Calculated properties

cubic PdCa3Ba (space group Pm-3m), neutral Ca-on-Ba antisite defect (Ca_Ba), 35-site supercell by HSE06 => density of states N(E) averaged over approximately E_F ± 0.4 eV 0.708 states/eV per atom
hexagonal AlNb6HfC4 (space group P-6m2), neutral Hf-on-Nb antisite defect (Hf_Nb) (site 2 of 3), 48-site supercell by r2SCAN => density of states N(E) averaged over approximately E_F ± 0.4 eV 0.425 states/eV per atom
Co2FeSi (space group Fm-3m), Zn substituting for Si, 1 in 8 by r2SCAN+rVV10 => density of states N(E) averaged over approximately E_F ± 0.4 eV 0.202 states/eV per atom, electron spin polarization in an energy window around E_F 48.47 %, net spin magnetisation per cell 45.99 μ_B, maximum atom-resolved spin moment 3.084 μ_B
tetragonal PdRhSc2 (space group P4/mmm), Ni atom occupying a Pd lattice site (Ni_Pd), on 1 of 8 sublattice sites by r2SCAN => density of states N(E) averaged over approximately E_F ± 0.4 eV 0.561 states/eV per atom
monoclinic NiCo2FeB4 (space group Pm), Ru atom occupying a Fe lattice site (Ru_Fe), on 1 of 4 sublattice sites by HSE06 => density of states N(E) averaged over approximately E_F ± 0.4 eV 0.089 states/eV per atom
tetragonal Cr6WMoTi4 (space group I4/mmm) by PBEsol+SOC => density of states N(E) averaged over approximately E_F ± 0.4 eV 1.342 states/eV per atom
cubic Ru3TaB (space group Pm-3m), neutral Ru interstitial (Ru_i), 40-site supercell by SG4 => density of states N(E) averaged over approximately E_F ± 0.4 eV 0.426 states/eV per atom
cubic CuCo4Ta (space group F-43m) by r2SCAN => density of states N(E) averaged over approximately E_F ± 0.4 eV 0.935 states/eV per atom, electron spin polarization in an energy window around E_F -51.17 %, maximum atom-resolved spin moment 1.669 μ_B
tetragonal Ta2Si (space group I4/mcm), Mg atom occupying a Si lattice site (Mg_Si), Mg doping level: 25% by r2SCAN => density of states N(E) averaged over approximately E_F ± 0.4 eV 0.573 states/eV per atom
monoclinic TaMoTiC3 (space group C2/m) by MS-PBEl => density of states N(E) averaged over approximately E_F ± 0.4 eV 0.377 states/eV per atom
orthorhombic ZnCa2SrN (space group Pmmm), K atom occupying a Sr lattice site (K_Sr), on 1 of 6 sublattice sites by optB88-vdW => density of states N(E) averaged over approximately E_F ± 0.4 eV 0.692 states/eV per atom
Ca3Sc2HfAs6 (space group C2/m) by r2SCAN => density of states N(E) averaged over approximately E_F ± 0.4 eV 0.421 states/eV per atom